DFT results

cubic Mn₃AlN (Pm3̄m) / DFT (r2SCAN) / bulk modulus: 133 GPa
tetragonal chromium disulfide (I4̄2d) / r²SCAN+rVV10 / magnetic moment: 0.7 μ_B/atom
HfSn3 (Pmmm) / DFT (r2SCAN) / density: 8.58 g/cm³ / E_hull (compound itself excluded from the hull): 42 meV/atom / atomisation energy per atom: 4.19 eV atom⁻¹ / total DOS at the Fermi energy: 0.31 per eV per atom
monoclinic TiGeRuO₆ (P2₁) / DFT (r2SCAN) / magnetic moment: 0.0 μ_B/atom
tetragonal La₄NiSb₅ (P4/nmm) / r²SCAN+rVV10 / formation energy per atom: -1.2 eV atom⁻¹
triclinic Sr₂SnWO₆ (P1̄) / DFT (r2SCAN) / density: 6.17 g/cm³ / E_hull (compound itself excluded from the hull): 96 meV/atom / atomisation energy per atom: 5.77 eV atom⁻¹
tetragonal Fe₆AlGe (1 0 0) (P4/mmm) / DFT (r2SCAN) / surface energy γ: 2.2 J/m^2
monoclinic La₄Fe₆O₁₅ (Cm) / DFT (r2SCAN) / bulk modulus: 116 GPa
tetragonal Ba₂CoN (I4/mcm) / DFT (r2SCAN) / density: 5.07 g/cm³ / E_hull (compound itself excluded from the hull): 25 meV/atom / atomisation energy per atom: 3.81 eV atom⁻¹ / total DOS at the Fermi energy: 0.82 per eV per atom
orthorhombic Fe₃CoAl₄ (2 1 0) (Cmmm) / DFT (r2SCAN) / surface energy γ: 2.1 J/m^2
CoMnGaCrN4 (Pc) / DFT (r2SCAN) / formation energy per atom: -0.4 eV atom⁻¹
AgFeSiO4 (I-4) / r²SCAN+U / formation energy per atom: -1.9 eV atom⁻¹